Computed values

| compound | case | functional | CBM depth below vacuum [eV] |
|---|---|---|---|
| indium monosulfide | freestanding sheet | GGA-PBEsol | 4.48 |